Simulation summary

H_i in the interfacial region of Si4O5N2 on Si(001), distance to interface 1 = 4.3 Å, in a-Si4O5N2, CN(N) = 1 at q = +1, CN(Si) = 1 at q = -1; HISS (remark: one site in one model; one charge is only metastable; its depth differs with its charge; the same calculation in HSE06 missed its lab check); thermodynamic charge-state transition energy (+1/0) from the top of the silicon valence band: 1.87 eV
interstitial Si near the interface of SiO2 on Si(001) (model 3), 1.0 Å into the amorphous SiO2 from interface 1, bonded to 3 O at charge +2, bonded to 1 H + 3 Si at charge 0; TASK (remark: one site in one model; one charge is only metastable; the defect moves or rebonds away from this site; the same calculation in HSE06 missed its lab check); thermodynamic charge-state transition energy (+2/+1) from the top of the silicon valence band: -1.12 eV
a Si dangling bond (backed by two Si and one O) with Al in place of the Si near the interface of HfO2/SiO2 on Si(001), 0.5 Å into the Si from interface 4, the lower (001) face of Si against SiO2; TASK (remark: one site in one model; one charge is only metastable; the same calculation in HSE06 missed its lab check); thermodynamic charge-state transition energy (0/-1) from the top of the silicon valence band: 1.25 eV
near-interfacial V_N (O added) in Si3N4/Si(001), within non-crystalline Si3N4, 2.1 Å from interface no. 1; r2SCAN (remark: one site in one model; includes a wider rearrangement of the stack; the defect moves or rebonds away from this site; the same calculation in HSE06 missed its lab check); thermodynamic charge-state transition energy (+1/-1) from the top of the silicon valence band: 0.19 eV